crystal, space group, theory, remark, result
hexagonal CdSe, P63mc, r²SCAN+rVV10 shifted to the HSE06 gap, -, theoretical onset–gap separation (E_onset − E_gap) 0.03 eV; threshold energy for direct absorption of 10 per micrometer 2.98 eV; direct-transition absorption coefficient α(589 nm) 5.5 per μm; ideal solar conversion efficiency of a 0.5 micron thick PV cell without phonon-assisted absorption 29.8 %
orthorhombic YRhGe2, Immm, r2SCAN, -, unscreened Drude plasma energy 3.26 eV; smallest eigenvalue of the unscreened plasma frequency tensor 1.93 eV; energy of the lowest plasmon mode 17.12 eV; solar energy absorption of an opaque layer 49 %; daylight transmittance of a 10 nm film 27 %; hyperbolic window width 0.00 eV
orthorhombic Rh2SnAs, Pmn21, r2SCAN, -, zz component of the Sn electric-field-gradient tensor in its principal axis system -12.1 ×10²¹ V/m²; tin electric field gradient (EFG) asymmetry parameter 0.97; zz component of the As electric-field-gradient tensor in its principal axis system -6.92 ×10²¹ V/m²; arsenic electric field gradient (EFG) asymmetry parameter 0.77; size of the As NMR quadrupolar coupling CQ 52.0 MHz; highest-frequency As NQR line 28.4 MHz
rhombohedral SrGe(BO3)2, R-3, r2SCAN, -, incompressibility 132 GPa
Mg2ScUO6, R3, r²SCAN+U, -, effective mass of conduction electrons within the a–b plane 11 m_e; c-axis electron effective mass 5.9 m_e
monoclinic Y3MnGa3, C2/m, r2SCAN, -, theoretical bandgap 0.00 eV
Cr2UVO8, Cmmm, r²SCAN+U shifted to the HSE06 gap, -, theoretical onset–gap separation (E_onset − E_gap) 0.63 eV; threshold energy for direct absorption of 10 per micrometer 2.88 eV; direct-transition absorption coefficient α(589 nm) 0.00 per μm; ideal solar conversion efficiency of a 0.5 micron thick PV cell without phonon-assisted absorption 10.5 %
Sr8Ga16S31, P1, r2SCAN, -, hull distance 26 meV atom⁻¹; atomization energy per atom 4.10 eV atom⁻¹; density ρ 3.55 g/cm3
orthorhombic CsNaHfO3, Cmcm, r2SCAN, -, valence-band separation Ev1 − Ev2 0.05 eV
YCo4Ge2, P42/mnm, r2SCAN, -, Curie temperature TC 768 K; mean-field transition temperature TMF 1150 K; Curie–Weiss temperature 1150 K; bandwidth of spin-wave excitations 707 meV
FePd2, Immm, r²SCAN + SOC, -, MAE/V 1.05 MJ/m³; magneto-crystalline anisotropy energy E_MCA 0.28 meV per magnetic atom; anisotropy field 2.5 T; κ (magnetic hardness) 1.09; theoretical maximum energy product 221 kJ/m³; spin magnetization μ₀M 1.05 T
orthorhombic Ti3NiO, Cmcm, r2SCAN, -, elastic constant C44 75.6 GPa; elastic constant C55 104 GPa; elastic constant C66 92.5 GPa
tetragonal AgAu2Bi, P4/mmm, r2SCAN, -, density of states at the Fermi level 0.30 per eV per atom
rhombohedral Sc2RuGa3, R-3m, r2SCAN, -, color coordinate L* 75; CIELAB red-green coordinate a* 0.00; colour coordinate b* 2; chroma C* 2
rhombohedral CaBi2InO6, R3, HSE06, -, theoretical bandgap 0.71 eV
orthorhombic BaZn2F7, Cmmm, r2SCAN, -, color coordinate L* 20; CIELAB red-green coordinate a* 13; colour coordinate b* 2; chroma C* 14
tetragonal Ca2PdAu3Ga4, P-4m2, r2SCAN, -, color coordinate L* 88; CIELAB red-green coordinate a* -3; colour coordinate b* 7; chroma C* 8
rhombohedral KLi6RhO6, R-3m, r2SCAN, -, wavelength of the dip in reflectivity 450 nm; dip reflectivity R_dip 6 %
monoclinic Ag3MnCl2F6, C2/m, r²SCAN+U, -, density of states at the Fermi level 0.32 per eV per atom
monoclinic C6H11Cl13N2Zn6, C2, r²SCAN+rVV10, -, elastic constant C11 19.5 GPa; elastic constant C12 10.7 GPa; elastic constant C13 6.8 GPa; elastic constant C22 27.0 GPa; elastic constant C23 9.3 GPa; elastic constant C33 20.4 GPa
Cs2KFeOF5, I4mm, r²SCAN+U, -, energy separation to the next valence band of the same spin 0.00 eV
tetragonal Ti3Co4In, P4/mmm, r2SCAN, -, density of states at the Fermi level 0.35 per eV per atom
monoclinic RhPd3B2, Pm, r2SCAN, -, plasma frequency ωp 5.09 eV; rms band velocity at the Fermi level 7.12 ×10⁵ m/s; ρλ 14.1 ×10⁻¹⁶ Ω m²; lowest plasma frequency ωp 3.54 eV; maximum plasma energy ħω_p 6.04 eV; figure of merit ρλ along the optimal transport axis 9.89 ×10⁻¹⁶ Ω m²
orthorhombic Na2InMoF8, Cmmm, HSE06, -, max. abs. magnetic moment per Mo atom (within atomic spheres) 1.70 μ_B
tetragonal Ti4CuGe3, I4/mcm, r2SCAN, -, heat of formation -0.59 eV atom⁻¹
LaZn, Pmma, r2SCAN, -, wavelength of the dip in reflectivity 570 nm; dip reflectivity R_dip 59 %
orthorhombic Cs4Au3As, Pmm2, r2SCAN, -, onset of interband transitions 1.24 eV; solar energy absorption of an opaque layer 71 %; daylight transmittance of a 10 nm film 50 %; hyperbolic window width 0.00 eV; average interband contribution to Im(ε) in the 800–2500 nm range 1.8
monoclinic Nb2NiAs, P21/m, r2SCAN, -, shear modulus of elasticity 94.4 GPa; Young's modulus of elasticity 246 GPa; Poisson's ratio σ 0.30; density ρ 8.63 g/cm3; bulk modulus 205 GPa; elastic anisotropy (universal index) 0.35
hexagonal Bi3SiO7, P63, r2SCAN, -, "relative change in magnetic moment per unit volumetric strain, (dM/M)/(dV/V) 0.30; bulk modulus 78.3 GPa"
orthorhombic Ti2Au2Ga, Cmmm, r2SCAN, elastically unstable, elastic constant C44 -23.1 GPa; elastic constant C55 37.3 GPa; elastic constant C66 65.0 GPa
Ba2TiMoO6, I4/mmm, r²SCAN+U, -, elastic constant C11 332 GPa; elastic constant C12 95.9 GPa; elastic constant C13 105 GPa; elastic constant C33 307 GPa; elastic constant C44 71.6 GPa; elastic constant C66 111 GPa
orthorhombic SrBiF5, Pbcm, r2SCAN, -, valence-band separation Ev1 − Ev2 0.00 eV